Calculated properties

| crystal | space group | system | functional | theoretical smallest direct gap [eV] |
|---|---|---|---|---|
| hafnium tetrachloride | P2/c | - | PBE+D3(BJ) | 3.993 |
| CdZnSeTe | Pmm2 | -1.6% biaxial strain in the (100) plane | PBE | 0.636 |